Calculated properties

At the MACE-MPA-0 (machine-learned potential) level, FePtAl2 (P4/mmm) shows a compression modulus of 219 GPa.
According to vdW-DF3-opt2, Zr4Ta4Se3S (#107) has a cell volume per atom of 19.4 Å^3/atom.
At the DFT-HSE06 level, MgZnS2 (#115) (remark: doubtful: it includes the strain energy of another functional's geometry) shows an E_f of -1.23 eV per atom.
At the DFT-PBEsol level, Y2LaNi (#99) shows a compression modulus of 49 GPa.
According to SevenNet-0+D3(BJ) (machine-learned potential), GaB3As3Sb (#156) has a compression modulus of 107 GPa.
According to DFT-r2SCAN, ZrTi3Sb2P2 (P3m1) has an E_f of -1.08 eV per atom.
According to HSEsol+SOC, CoPSe (cobalt phosphoselenide) (#198) (cell parameters taken from RhPSe) has a frequency of the lowest Γ-point optical mode (negative values denote imaginary frequencies) of 153.7 cm^-1.
According to DFT-PBEsol, In2MnZnF6 (#225) (+1% (110) biaxial strain) (remark: without LO-TO splitting) has a top zone-centre optical mode of 449 cm^-1.
According to TASK, AlScGe2O7 (#5) has a directionally averaged hole effective mass (harmonic mean) of 3.730 m₀.
According to DFT-r2SCAN, In6PSb5 (P3m1) (remark: without LO-TO splitting) has a top zone-centre optical mode of 298 cm^-1.
At the DFT-r2SCAN level, In2Ga2N3As (Pmm2) shows a longest N–X distance (X = first-shell neighbor) of 2.186 angstrom.
At the DFT-PBEsol level, Mo2Al (#140) shows a frequency of the lowest Γ-point optical mode (negative values denote imaginary frequencies) of 120.7 cm^-1, a phonon-limited in-plane resistivity ρab at 300 K of 84.83 micro-ohm cm, a c-axis electron-phonon resistivity at 300 K of 31.76 micro-ohm cm, an electron-phonon coupling constant λ of 0.738 and an average distance an electron travels between collisions at 300 K of 2.245 nm.
At the DFT-HSE06 level, Al2PSb (#26) (+0.5% (001) biaxial strain) shows a calculated smallest direct gap of 1.448 eV.
At the DFT-PBEsol level, ZrGaTl2 (#139) shows a Debye characteristic temperature from elastic data of 242.4 K.
At the DFT-HSE06 level, SnP3 (tin triphosphide) (#25) (remark: doubtful) shows a ⟨vF⟩ of 9.281 10⁵ m/s.
At the DFT-r2SCAN level, CaIn3Zn (#107) shows a mass density of 6.032 g cm⁻³, a nearest-neighbor distance averaged over all atoms of 2.815 angstrom, an a-axis length of 4.522 angstrom, a c of 12.12 angstrom and an average distance from the In site to its first coordination shell of 3.001 angstrom.
At the r2SCAN+D3(BJ) level, TaMo3Se7Te (#156) (under 4.5 GPa pressure) shows a cell volume per atom of 19.8 Å^3/atom.
At the DFT-r2SCAN level, Hg3ZnSeTe3 (#8) shows a cell volume per atom of 32.1 Å^3/atom.
According to DFT-HSE06, Ag2CdSiSe3Te (#8) (-3% (100) biaxial strain) has a cell volume per atom of 26.4 Å^3/atom.
At the PET-OMAD-S+D3(BJ) (machine-learned potential) level, BaMgPH (#186) (-1% (0001) biaxial strain) (remark: without LO-TO splitting) shows a top zone-centre optical mode of 1157 cm^-1.
According to HSE06+D3, Bi2STeCl2 (#156) (+2% uniaxial deformation along [0001]) (remark: without LO-TO splitting) has a top zone-centre optical mode of 253 cm^-1.
At the OFR2 level, AgIn2 (#166) shows a density of states N(E) averaged over approximately EF ± 0.2 eV of 0.399 states/eV per atom and a ⟨vF⟩ of 11.08 10⁵ m/s.
At the DFT-r2SCAN level, NaAg2ScCl6 (#146) shows a frequency of the lowest Γ-point optical mode (negative values denote imaginary frequencies) of 35.76 cm^-1.
At the DFT-PBEsol level, SrGe4O9 (#5) shows a compression modulus of 121 GPa.